{"compound": "GeIn₂Te₄", "space_group": "#160", "system": "two-dimensional (2D) nanosheet, 1 layer", "method": "PET-OMat-S (machine-learned potential)", "remark": "doubtful: it includes the strain energy of another functional's geometry", "enthalpy of formation [eV atom⁻¹]": -0.19}
{"compound": "HgCd₄MgS₆", "space_group": "#8", "method": "AM05", "enthalpy of formation [eV atom⁻¹]": -0.68}
{"compound": "InBiF4", "space_group": "P21", "method": "GGA-PBEsol", "remark": "doubtful: it includes the strain energy of another functional's geometry", "enthalpy of formation [eV atom⁻¹]": -2.06}
{"compound": "GaSc3O6", "space_group": "R3", "method": "MACE-MPA-0 (machine-learned potential)", "enthalpy of formation [eV atom⁻¹]": -3.23}